DFT results

According to Quantum ESPRESSO (PBE, equivalent core), the F–Si–O–Si(O)–OH dimer structure has a shift of the oxygen 1s core level of 0.44 eV, a Si 2p XPS shift of the left-hand atom of 2.13 eV and a Si 2p CLS (right atom) of 2.27 eV.
According to VASP (PBE, initial state), the Si–Si dimer with H3CO on the left atom and Cl on the right has a shift of the oxygen 1s core level of -0.22 eV, a Si 2p XPS shift of the left-hand atom of 0.43 eV and a Si 2p CLS (right atom) of 0.62 eV.
According to VASP (PBE, initial state), the silicon dimer functionalized with H3C– (left) and –OH (right) at a strain of −2% has a shift of the oxygen 1s core level of 0.30 eV and a Si 2p XPS shift of the left-hand atom of 0.04 eV.
At the Quantum ESPRESSO (PBE, equivalent core) level, the silicon dimer functionalized with H2N– (left) and –OCH3 (right) at a strain of −0.5% shows a shift of the oxygen 1s core level of -0.03 eV and a Si 2p XPS shift of the left-hand atom of 0.66 eV.
At the VASP (PBE, half hole) level, the Si–O–Si(O)(O) dimer terminated by NC on the left and OH on the right shows a shift of the oxygen 1s core level of -0.41 eV and a Si 2p CLS (right atom) of 3.35 eV.
At the r²SCAN ΔSCF with a full core hole level, the Br–Si–Si–OH surface dimer shows a shift of the oxygen 1s core level of -0.21 eV and a Si 2p XPS shift of the left-hand atom of 0.66 eV.
At the VASP (PBE, half hole) level, the HO–Si(NH)–NH–Si–NH2 surface dimer (strain ε = −1%) shows a shift of the oxygen 1s core level of 0.63 eV and a Si 2p CLS (right atom) of 1.30 eV.
At the r²SCAN ΔSCF with a full core hole level, the HO–Si–Si–NH2 dimer with one S atom inserted into the dimer bond shows a shift of the oxygen 1s core level of -1.25 eV, a shift of the nitrogen 1s core level of 0.33 eV, a Si 2p XPS shift of the left-hand atom of 1.14 eV and a Si 2p CLS (right atom) of 1.31 eV.